Task: estimate the PBE result for BaReH₉ in P6₃/mmc, hexagonal.
Answer: static dielectric constant κ 12

Q: What does AM05 give for Hf2Si3C5 in P3m1?
A: The calculated largest gap near EF is 1.045 eV and the calculated E_LUMO − E_HOMO is 1.045 eV.

As measured, the (110) surface of InSb (F-43m) has an electron affinity of 4.59 eV (single crystal, (110) face, photoelectric threshold minus gap).
Task: estimate the HSE03 result for the (110) facet of zinc-blende InSb (14.1 Å film).
Answer: CBM depth below vacuum 4.0 eV

Task: estimate the PBE+D4 result for CdHg₂ZnS₄ in Cm, monoclinic (remark: doubtful: the gap is so narrow that the bands may be inverted).
Answer: hole effective mass (harmonic mean over directions) 0.124 mₑ

Q: What does MACE-MPA-0+D3(BJ) (machine-learned potential) give for InAlO3 in R3c?
A: The K0 is 173 GPa.

Task: estimate the r2SCAN result for CsKAg₂TiTe₄ in Pma2, orthorhombic.
Answer: hole effective mass (harmonic mean over directions) 0.440 mₑ and enthalpy of mixing ΔH_mix from the P42/mcm end members Cs₂Ag₂TiTe₄ and K₂Ag₂TiTe₄ 4.722 meV atom⁻¹

Q: What does WC give for Ti₃Nb₃Al₂C₄ in P3m1, trigonal?
A: The electronic density of states near the Fermi level (within about 0.4 eV) is 0.349 states/eV per atom.

Q: What does LDA give for the (110) facet of CrMnTe₂ in P4/mmm, tetragonal (11.5 Å film)?
A: The electronic density of states near the Fermi level (within about 0.2 eV) is 0.564 states/eV per atom, the spin polarisation of the electronic states near the Fermi level is 23.53 % and the largest single-site spin moment (m_max) is 4.434 μ_B.